PBEsol run on trigonal zinc germanium nitride [P3m1], +2.25% biaxial strain in the (0001) plane, other dimensions held finished: mean distance to the nearest neighbour = 1.896 Å, longest distance from N to its first shell of neighbours = 2.104 Å
PBEsol run on TaVO4 [Pmn21], on the lattice of TaNbO4 finished: mean distance to the nearest neighbour = 1.936 Å, mean distance from the V site to its 6 nearest neighbours = 2.043 Å
PBE run on cubic Al4Mn [Im-3m], on the lattice of MnGa4 finished: mean distance to the nearest neighbour = 2.427 Å, mean distance from the Al site to its 2 nearest neighbours = 2.427 Å
PBE run on orthorhombic SnSi3O8 [Fmm2], on the lattice of GeSi3O8 finished: mean distance to the nearest neighbour = 1.624 Å, mean distance from the Sn site to its 4 nearest neighbours = 1.895 Å
PBE run on monoclinic NiPt3GeSi3 [Pm], +1.6% biaxial strain in the (001) plane, other dimensions held finished: mean distance to the nearest neighbour = 2.410 Å, shortest distance from Pt to its first shell of neighbours = 2.374 Å, longest distance from Pt to its first shell of neighbours = 3.027 Å
PBEsol run on MgCdZn2O4 [Amm2], +1.5% shear strain between [001] and [010] finished: mean distance to the nearest neighbour = 1.989 Å, shortest distance from Mg to its first shell of neighbours = 1.978 Å, longest distance from Mg to its first shell of neighbours = 2.023 Å
rVV10 run on trigonal PtSnSe4 [P-3m1], +1.5% biaxial strain in the (0001) plane, other dimensions held finished: mean distance to the nearest neighbour = 2.698 Å, shortest distance from Sn to its first shell of neighbours = 2.794 Å, longest distance from Sn to its first shell of neighbours = 2.794 Å
PBE run on ZrTi3O8 [Cm], +1.5% shear strain between [001] and [010] (remark: doubtful: the cells may differ in a second way, such as a distortion that only some of them made, so their differences needn't come from the stated change) finished: mean distance to the nearest neighbour = 1.931 Å, shortest distance from Zr to its first shell of neighbours = 2.018 Å, longest distance from Zr to its first shell of neighbours = 2.193 Å
PBEsol run on rhombohedral cadmium germanium phosphide [R3m], on the lattice of CdSnP2 finished: mean distance to the nearest neighbour = 2.432 Å, mean distance from the Ge site to its 4 nearest neighbours = 2.510 Å
PBEsol run on O3-type sodium cobalt oxide, +3% uniaxial strain along [1-100], other dimensions held finished: mean distance to the nearest neighbour = 2.031 Å, shortest distance from Co to its first shell of neighbours = 1.932 Å, longest distance from Co to its first shell of neighbours = 1.960 Å
PBEsol run on trigonal Al3CuNiPt [P3m1], on the lattice of CoNiCuAl3 finished: mean distance to the nearest neighbour = 2.460 Å, mean distance from the Pt site to its 14 nearest neighbours = 2.667 Å
PBE run on tetragonal HfGeSi2O8 [I-4m2], on the lattice of HfSnSi2O8 finished: mean distance to the nearest neighbour = 1.743 Å, mean distance from the Ge site to its 8 nearest neighbours = 2.180 Å
r2SCAN run on tetragonal Al2Au2Th [P4/nmm], +1.5% biaxial strain in the (110) plane, other dimensions held finished: mean distance to the nearest neighbour = 2.724 Å, shortest distance from Th to its first shell of neighbours = 3.340 Å, longest distance from Th to its first shell of neighbours = 3.482 Å
r2SCAN run on Zn2SSe [P3m1], +2.25% biaxial strain in the (0001) plane, other dimensions held finished: mean distance to the nearest neighbour = 2.395 Å, shortest distance from Zn to its first shell of neighbours = 2.355 Å, longest distance from Zn to its first shell of neighbours = 2.479 Å
PBEsol run on VSSe, atomically thin sheet finished: mean distance to the nearest neighbour = 2.382 Å, height between the outermost atoms = 3.218 Å, lattice constant a = 3.198 Å, lattice constant b = 5.540 Å, mean distance from the V site to its 6 nearest neighbours = 2.407 Å
PBEsol run on monoclinic Fe3Mn [P2/m], +3.38% shear strain between [001] and [010] finished: mean distance to the nearest neighbour = 2.376 Å, shortest distance from Mn to its first shell of neighbours = 2.376 Å, longest distance from Mn to its first shell of neighbours = 2.446 Å